chalcopyrite ZnGeAs2; DFT (LDA); lowest optical-branch frequency at the BZ center (negative for an imaginary mode): 68.15 cm⁻¹
PdTe2 (P-3m1, No. 164), +1.2% isotropic strain within the (0001) plane; DFT (PBEsol); lowest optical-branch frequency at the BZ center (negative for an imaginary mode): 77.30 cm⁻¹